Calculated properties

WMo2O6 [P21/c], temperature: 300, mass of: W, mass: 96.0
functional: Boltzmann equation in r²SCAN, with W's mass set to 96
mean fractional linewidth ⟨Γ/ω⟩ at room temperature from the phonon BTE (r2SCAN, one element assigned a different mass): 0.61 %
relative coherence contribution to the lattice thermal conductivity at room temperature (BTE, r2SCAN, one element's mass changed): 2.35 %
r2SCAN BTE 4ph share of heat-carrying phonon scattering at room temperature with mass substitution on one element: 1.6 %
Λ50 at room temperature (phonon BTE, r2SCAN, mass of one element changed): 100.7 nm

ilmenite-type LiNbO3 [R-3], temperature: 300, mass of: Li, mass: 23.0
functional: Boltzmann equation in r²SCAN, with Li's mass set to 23
mean fractional linewidth ⟨Γ/ω⟩ at room temperature from the phonon BTE (r2SCAN, one element assigned a different mass): 8.34 %

As4 Ge1 Hg1 In2 [I-42m, #121], temperature: 300, mass of: Hg, mass: 112.4
functional: Boltzmann equation in r²SCAN+rVV10, with Hg's mass set to 112.4
mean fractional linewidth ⟨Γ/ω⟩ at room temperature from the phonon BTE (r2SCAN, one element assigned a different mass): 1.86 %
relative coherence contribution to the lattice thermal conductivity at room temperature (BTE, r2SCAN, one element's mass changed): 2.10 %
r2SCAN BTE 4ph share of heat-carrying phonon scattering at room temperature with mass substitution on one element: 24.8 %
Λ50 at room temperature (phonon BTE, r2SCAN, mass of one element changed): 131.6 nm

C4 Hf6 Pt1 [Cmcm, #63], temperature: 300, mass of: C, mass: 48.0
functional: Boltzmann equation in r²SCAN, with C's mass set to 48
mean fractional linewidth ⟨Γ/ω⟩ at room temperature from the phonon BTE (r2SCAN, one element assigned a different mass): 0.50 %
relative coherence contribution to the lattice thermal conductivity at room temperature (BTE, r2SCAN, one element's mass changed): 2.00 %
r2SCAN BTE 4ph share of heat-carrying phonon scattering at room temperature with mass substitution on one element: 2.0 %
Λ50 at room temperature (phonon BTE, r2SCAN, mass of one element changed): 66.0 nm

Mn1 Ra2 S3 [Pnma, #62], temperature: 300, mass of: Ra, mass: 87.6
functional: Boltzmann equation in r²SCAN+rVV10, with Ra's mass set to 87.6
mean fractional linewidth ⟨Γ/ω⟩ at room temperature from the phonon BTE (r2SCAN, one element assigned a different mass): 1.39 %
relative coherence contribution to the lattice thermal conductivity at room temperature (BTE, r2SCAN, one element's mass changed): 6.33 %
r2SCAN BTE 4ph share of heat-carrying phonon scattering at room temperature with mass substitution on one element: 5.4 %
Λ50 at room temperature (phonon BTE, r2SCAN, mass of one element changed): 27.2 nm

K3 Nb8 O21 [P63/mcm, #193], temperature: 300, mass of: K, mass: 1.0
functional: Boltzmann equation in r²SCAN, with K's mass set to 1
mean fractional linewidth ⟨Γ/ω⟩ at room temperature from the phonon BTE (r2SCAN, one element assigned a different mass): 6.13 %
relative coherence contribution to the lattice thermal conductivity at room temperature (BTE, r2SCAN, one element's mass changed): 37.55 %
r2SCAN BTE 4ph share of heat-carrying phonon scattering at room temperature with mass substitution on one element: 14.6 %
Λ50 at room temperature (phonon BTE, r2SCAN, mass of one element changed): 22.2 nm

NaBa3Ti5Ta3O21 [Cmc21], temperature: 300, mass of: Na, mass: 6.9
functional: Boltzmann equation in r²SCAN, with Na's mass set to 6.9
mean fractional linewidth ⟨Γ/ω⟩ at room temperature from the phonon BTE (r2SCAN, one element assigned a different mass): 6.82 %
relative coherence contribution to the lattice thermal conductivity at room temperature (BTE, r2SCAN, one element's mass changed): 67.85 %
r2SCAN BTE 4ph share of heat-carrying phonon scattering at room temperature with mass substitution on one element: 16.3 %
Λ50 at room temperature (phonon BTE, r2SCAN, mass of one element changed): 14.3 nm

pyrochlore Mn2In2O7, temperature: 300, mass of: In, mass: 175.0
functional: Boltzmann equation in r²SCAN, with In's mass set to 175
mean fractional linewidth ⟨Γ/ω⟩ at room temperature from the phonon BTE (r2SCAN, one element assigned a different mass): 4.70 %
relative coherence contribution to the lattice thermal conductivity at room temperature (BTE, r2SCAN, one element's mass changed): 28.00 %
r2SCAN BTE 4ph share of heat-carrying phonon scattering at room temperature with mass substitution on one element: 16.0 %
Λ50 at room temperature (phonon BTE, r2SCAN, mass of one element changed): 12.1 nm

Ga4 Mn1 S8 Zn1 [P-4, #81], temperature: 300, mass of: S, mass: 79.0
functional: Boltzmann equation in r²SCAN+rVV10, with S's mass set to 79
mean fractional linewidth ⟨Γ/ω⟩ at room temperature from the phonon BTE (r2SCAN, one element assigned a different mass): 0.70 %
relative coherence contribution to the lattice thermal conductivity at room temperature (BTE, r2SCAN, one element's mass changed): 1.00 %
r2SCAN BTE 4ph share of heat-carrying phonon scattering at room temperature with mass substitution on one element: 8.0 %
Λ50 at room temperature (phonon BTE, r2SCAN, mass of one element changed): 102.8 nm

pyrochlore Y2Mn2O7, temperature: 300, grain: 20, mass of: Y, mass: 20.0
functional: Boltzmann equation in r²SCAN, with Y's mass set to 20
mean fractional linewidth ⟨Γ/ω⟩ at room temperature from the phonon BTE (r2SCAN, one element assigned a different mass): 2.11 %
relative coherence contribution to the lattice thermal conductivity at room temperature (BTE, r2SCAN, one element's mass changed): 8.58 %
r2SCAN BTE 4ph share of heat-carrying phonon scattering at room temperature with mass substitution on one element: 4.6 %
Λ50 at room temperature (phonon BTE, r2SCAN, mass of one element changed): 45.2 nm

LiBa2AlGe2 [Ibam], temperature: 300, mass of: Ge, mass: 28.1
functional: Boltzmann equation in r²SCAN+rVV10, with Ge's mass set to 28.1
mean fractional linewidth ⟨Γ/ω⟩ at room temperature from the phonon BTE (r2SCAN, one element assigned a different mass): 1.90 %
relative coherence contribution to the lattice thermal conductivity at room temperature (BTE, r2SCAN, one element's mass changed): 3.00 %
r2SCAN BTE 4ph share of heat-carrying phonon scattering at room temperature with mass substitution on one element: 6.0 %
Λ50 at room temperature (phonon BTE, r2SCAN, mass of one element changed): 63.6 nm

Bi1 Na1 O2 [C2/c, #15], temperature: 300, grain: 20, mass of: Na, mass: 3.0
functional: Boltzmann equation in r²SCAN, with Na's mass set to 3
mean fractional linewidth ⟨Γ/ω⟩ at room temperature from the phonon BTE (r2SCAN, one element assigned a different mass): 9.55 %

Ho5 Pt2 Te2 [Cmcm, #63], temperature: 300, mass of: Ho, mass: 16.0
functional: Boltzmann equation in r²SCAN, with Ho's mass set to 16
mean fractional linewidth ⟨Γ/ω⟩ at room temperature from the phonon BTE (r2SCAN, one element assigned a different mass): 2.50 %
relative coherence contribution to the lattice thermal conductivity at room temperature (BTE, r2SCAN, one element's mass changed): 7.00 %
r2SCAN BTE 4ph share of heat-carrying phonon scattering at room temperature with mass substitution on one element: 10.0 %
Λ50 at room temperature (phonon BTE, r2SCAN, mass of one element changed): 28.4 nm

RuTa2O7F [Cmmm], temperature: 300, mass of: O, mass: 1.0
functional: Boltzmann equation in r²SCAN, with O's mass set to 1
mean fractional linewidth ⟨Γ/ω⟩ at room temperature from the phonon BTE (r2SCAN, one element assigned a different mass): 0.91 %
relative coherence contribution to the lattice thermal conductivity at room temperature (BTE, r2SCAN, one element's mass changed): 0.64 %
r2SCAN BTE 4ph share of heat-carrying phonon scattering at room temperature with mass substitution on one element: 7.3 %
Λ50 at room temperature (phonon BTE, r2SCAN, mass of one element changed): 86.4 nm

Ir1 O12 Sc6 [R-3, #148], temperature: 300, mass of: Ir, mass: 45.0
functional: Boltzmann equation in r²SCAN, with Ir's mass set to 45
mean fractional linewidth ⟨Γ/ω⟩ at room temperature from the phonon BTE (r2SCAN, one element assigned a different mass): 2.13 %
relative coherence contribution to the lattice thermal conductivity at room temperature (BTE, r2SCAN, one element's mass changed): 12.43 %
r2SCAN BTE 4ph share of heat-carrying phonon scattering at room temperature with mass substitution on one element: 15.9 %
Λ50 at room temperature (phonon BTE, r2SCAN, mass of one element changed): 39.6 nm

Ba4 Br1 Se3 [I4/mmm, #139], temperature: 300, grain: 20, mass of: Br, mass: 127.6
functional: Boltzmann equation in r²SCAN+rVV10, with Br's mass set to 127.6
mean fractional linewidth ⟨Γ/ω⟩ at room temperature from the phonon BTE (r2SCAN, one element assigned a different mass): 1.00 %
relative coherence contribution to the lattice thermal conductivity at room temperature (BTE, r2SCAN, one element's mass changed): 1.00 %
r2SCAN BTE 4ph share of heat-carrying phonon scattering at room temperature with mass substitution on one element: 17.0 %
Λ50 at room temperature (phonon BTE, r2SCAN, mass of one element changed): 40.4 nm

Cu1 Hg1 In1 Te3 [C2221, #20], temperature: 300, mass of: Hg, mass: 89.2
functional: Boltzmann equation in r²SCAN, with Hg's mass set to 89.2
mean fractional linewidth ⟨Γ/ω⟩ at room temperature from the phonon BTE (r2SCAN, one element assigned a different mass): 2.83 %
relative coherence contribution to the lattice thermal conductivity at room temperature (BTE, r2SCAN, one element's mass changed): 5.95 %
r2SCAN BTE 4ph share of heat-carrying phonon scattering at room temperature with mass substitution on one element: 25.3 %
Λ50 at room temperature (phonon BTE, r2SCAN, mass of one element changed): 65.4 nm

Cu2GeTe2Se [Cmc21], temperature: 300, mass of: Ge, mass: 28.1
functional: Boltzmann equation in r²SCAN, with Ge's mass set to 28.1
mean fractional linewidth ⟨Γ/ω⟩ at room temperature from the phonon BTE (r2SCAN, one element assigned a different mass): 1.67 %
relative coherence contribution to the lattice thermal conductivity at room temperature (BTE, r2SCAN, one element's mass changed): 2.05 %
r2SCAN BTE 4ph share of heat-carrying phonon scattering at room temperature with mass substitution on one element: 13.0 %
Λ50 at room temperature (phonon BTE, r2SCAN, mass of one element changed): 78.9 nm

Cu6ZnFe2Ge3S12 [I-4], temperature: 300, mass of: Ge, mass: 118.7
functional: Boltzmann equation in r²SCAN, with Ge's mass set to 118.7
mean fractional linewidth ⟨Γ/ω⟩ at room temperature from the phonon BTE (r2SCAN, one element assigned a different mass): 2.43 %
r2SCAN BTE 4ph share of heat-carrying phonon scattering at room temperature with mass substitution on one element: 13.9 %
Λ50 at room temperature (phonon BTE, r2SCAN, mass of one element changed): 170.9 nm

In1 O1 Sc2 [P63/mmc, #194], temperature: 300, mass of: O, mass: 45.0
functional: Boltzmann equation in r²SCAN, with O's mass set to 45
mean fractional linewidth ⟨Γ/ω⟩ at room temperature from the phonon BTE (r2SCAN, one element assigned a different mass): 0.68 %
relative coherence contribution to the lattice thermal conductivity at room temperature (BTE, r2SCAN, one element's mass changed): 0.68 %
r2SCAN BTE 4ph share of heat-carrying phonon scattering at room temperature with mass substitution on one element: 9.5 %
Λ50 at room temperature (phonon BTE, r2SCAN, mass of one element changed): 19.8 nm

C1 Hf3 Pd1 [Cmcm, #63], temperature: 300, mass of: C, mass: 100.0
functional: Boltzmann equation in r²SCAN, with C's mass set to 100
mean fractional linewidth ⟨Γ/ω⟩ at room temperature from the phonon BTE (r2SCAN, one element assigned a different mass): 0.50 %
relative coherence contribution to the lattice thermal conductivity at room temperature (BTE, r2SCAN, one element's mass changed): 1.20 %
r2SCAN BTE 4ph share of heat-carrying phonon scattering at room temperature with mass substitution on one element: 4.9 %
Λ50 at room temperature (phonon BTE, r2SCAN, mass of one element changed): 28.1 nm

Bi1 Gd1 Te1 [P4/nmm, #129], temperature: 300, grain: 50, mass of: Bi, mass: 52.2
functional: Boltzmann equation in r²SCAN, with Bi's mass set to 52.2
mean fractional linewidth ⟨Γ/ω⟩ at room temperature from the phonon BTE (r2SCAN, one element assigned a different mass): 1.35 %
relative coherence contribution to the lattice thermal conductivity at room temperature (BTE, r2SCAN, one element's mass changed): 3.11 %
r2SCAN BTE 4ph share of heat-carrying phonon scattering at room temperature with mass substitution on one element: 12.2 %
Λ50 at room temperature (phonon BTE, r2SCAN, mass of one element changed): 14.3 nm

hexagonal GdInO3, temperature: 300, mass of: In, mass: 27.0
functional: Boltzmann equation in r²SCAN, with In's mass set to 27
mean fractional linewidth ⟨Γ/ω⟩ at room temperature from the phonon BTE (r2SCAN, one element assigned a different mass): 1.70 %
relative coherence contribution to the lattice thermal conductivity at room temperature (BTE, r2SCAN, one element's mass changed): 5.81 %
r2SCAN BTE 4ph share of heat-carrying phonon scattering at room temperature with mass substitution on one element: 3.1 %
Λ50 at room temperature (phonon BTE, r2SCAN, mass of one element changed): 130.6 nm

As1 Ge2 Hg2 P3 [C2, #5], temperature: 300, mass of: Hg, mass: 24.3
functional: Boltzmann equation in r²SCAN, with Hg's mass set to 24.3
mean fractional linewidth ⟨Γ/ω⟩ at room temperature from the phonon BTE (r2SCAN, one element assigned a different mass): 2.40 %
relative coherence contribution to the lattice thermal conductivity at room temperature (BTE, r2SCAN, one element's mass changed): 2.00 %
r2SCAN BTE 4ph share of heat-carrying phonon scattering at room temperature with mass substitution on one element: 16.0 %
Λ50 at room temperature (phonon BTE, r2SCAN, mass of one element changed): 97.8 nm